r²SCAN+rVV10 gives one N atom on suspended graphene containing a double vacancy with its 4 rim C atoms replaced by O (at the point of landing) a harmonic wavenumber of the guest with the sheet held still (highest mode) of 924 cm-1, a harmonic wavenumber of the guest with the sheet held still (2nd highest mode) of 641 cm-1 and a harmonic wavenumber of the guest with the sheet held still (3rd highest mode) of 415 cm-1.